Task: estimate the DFT-PBEsol result for chalcopyrite silver gallium selenide.
Answer: bulk modulus B 60 GPa
In the lab, AgGaSe2 (I-42d) shows a bulk modulus of 65 GPa (chalcopyrite).

Task: estimate the PET-OMat-S (machine-learned potential) result for Li2MgBr2Cl2 (Cmmm).
Answer: bulk modulus B 23 GPa

Q: What does PET-OMAD-S (machine-learned potential) give for Mg2Cd4SeSTe4 (C2)?
A: The bulk modulus B is 48 GPa.

Q: What does PET-OMat-S (machine-learned potential) give for MnZn6CoN2 (I4/mmm)?
A: The bulk modulus B is 81 GPa.

Q: What does PET-OMAD-S (machine-learned potential) give for GaAl2PAs2 (P3m1)?
A: The bulk modulus B is 71 GPa.

Q: What does DFT-PBEsol give for Fr2Se3 (Cmc21)?
A: The bulk modulus B is 11 GPa.

Q: What does PET-MAD-S 1.6 (machine-learned potential) give for ordered Mo2BSn0.5Ge0.5 (P-6m2)?
A: The bulk modulus B is 185 GPa.

Q: What does DFT (r2SCAN) give for chalcopyrite BeGeAs2?
A: The bulk modulus B is 77 GPa.

Q: What does DFT (r2SCAN) give for Sc4RuIr3 (Im-3m)?
A: The bulk modulus B is 175 GPa.

Task: estimate the PET-MAD-S 1.6 (machine-learned potential) result for InGa2Al2P5 (Imm2).
Answer: bulk modulus B 76 GPa

Q: What does DFT-PBEsol give for LaRhGa (Amm2)?
A: The bulk modulus B is 89 GPa.

Task: estimate the BEEF-vdW result for MgGa2SeSTe2 (P1).
Answer: bulk modulus B 30 GPa

Task: estimate the PET-OMAD-S (machine-learned potential) result for Mo8CuAg (P-1).
Answer: bulk modulus B 228 GPa

Task: estimate the DFT-PBEsol result for Zr3AuN (Pm-3m).
Answer: bulk modulus B 174 GPa

Q: What does PET-OMAD-S (machine-learned potential) give for SrAgAuAl3 (P63/mmc)?
A: The bulk modulus B is 78 GPa.

Task: estimate the PET-OMat-S (machine-learned potential) result for ordered Ta5Mo0.5W0.5 (P-1).
Answer: bulk modulus B 195 GPa